DFT results

ilmenite-type MgGeO3 (space group R-3, #148) was studied in r²SCAN, where its magnetization M equals 0.00 μB/atom.

Ta2O5 (space group C2/c, #15) was studied in HSE, where its formation enthalpy equals -2.95 eV atom⁻¹. As measured, Ta2O5 (phase not stated) has a formation enthalpy of -486 kcal/mol (298 K).

Within r²SCAN, CaMgPO3N (space group Pnma, #62) is found to have a volume of 12.3 Å³/atom.

Within r2SCAN+U, Cu2ScO4 (space group C2/c, #15) is found to have a formation enthalpy of -1.84 eV atom⁻¹.

TlAlO2 (space group R32, #155) was studied in r²SCAN, where its ε_elec from r2SCAN equals 4.91.

TcP (space group Pnma, #62) was studied in r²SCAN, where its magnetization M equals 0.00 μB/atom.

Within r²SCAN, BiSeCl (space group Pnma, #62) is found to have a formation enthalpy of -0.78 eV atom⁻¹.

Within DD-RSH-CAM with spin-orbit coupling, NaBTeO5 (space group C2/c, #15) is found to have a computed band gap Eg of 5.76 eV.

Within r²SCAN, the (110) surface plane of AgTaO3 (space group Pnma, #62) (remark: perhaps lowered by a distortion) is found to have a surface energy per unit area of 1.00 J/m^2.

Within r2SCAN+rVV10, Ni24Ge7S6 (space group P1, #1) (remark: the magnetic order is undecided) is found to have a magnetization M of 0.05 μB/atom.

ordered inverse spinel Mg2SnO4 (space group P4122, #91) was studied in HSE, where its computed smallest direct gap equals 4.90 eV and its computed energy gap including spin-orbit interaction equals 4.79 eV.

The (11-20) surface plane of ordered Ga0.5Al0.5P (space group R3m, #160) was studied in r²SCAN, where its surface energy per unit area equals 0.98 J/m^2.

LiTa6Nb12C15S6 (space group P31m) was studied in r²SCAN, where its shear elastic modulus equals 83 GPa and its elastic modulus equals 204 GPa.

GaTiV2N2 (space group P3m1) was studied in r²SCAN, where its shear elastic modulus equals 129 GPa and its elastic modulus equals 312 GPa.

Within r²SCAN, spinel LiIr2O4 is found to have a magnetization M of 0.14 μB/atom.

ZrWTeO8 (space group P2) was studied in r²SCAN, where its formation enthalpy equals -2.19 eV atom⁻¹.

W2B (space group Fddd, #70) was studied in r²SCAN, where its magnetization M equals 0.00 μB/atom.

Bi2Ti5Sn17O48 (space group C2/m, #12) was studied in r2SCANh, where its magnetization M equals 0.00 μB/atom.

Within r2SCAN+rVV10, Ba2YO3 (space group I4mm, #107) (remark: the magnetic order is undecided) is found to have a maximum atomic magnetic moment μ_max of 0.06 Bohr magnetons, a magnetization of 0.09 T and an abs((N_↑ − N_↓)/(N_↑ + N_↓)) at EF of 34 %.

MnSc14HfO24 (space group P-1) was studied in r²SCAN, where its formation enthalpy equals -3.75 eV atom⁻¹.

Within r2SCAN+rVV10, Mg2ZnS3 (space group Cc, #9) is found to have a formation enthalpy of -1.41 eV atom⁻¹.

Within r²SCAN, LaPtP (space group P-6m2) is found to have a formation enthalpy of -1.55 eV atom⁻¹.

Cu24AsSe9S2 (space group P1, #1) was studied in r²SCAN, where its volume equals 16.4 Å³/atom.

The (010) surface plane of Sr2Sc2O5 (space group Ima2, #46) was studied in r²SCAN, where its surface energy per unit area equals 1.22 J/m^2.